| crystal | space group | functional | result |
|---|---|---|---|
| hexagonal BaAuSb (barium gold antimonide) | P6_3/mmc | r2SCAN meta-GGA | Bader charge on Au -0.81 e |
| ThOs | Cmcm | DFT (PBE) | E_f -0.26 eV/atom |
| TlUO3 | Pm-3m | HSE06 hybrid DFT | computed smallest direct band-gap energy Eg,dir 3.63 eV; ρ 10.12 g/cm3 |
| orthorhombic CaNiRh2B2 (calcium nickel rhodium boride) | Cmmm | r2SCAN meta-GGA | E_f -0.57 eV/atom |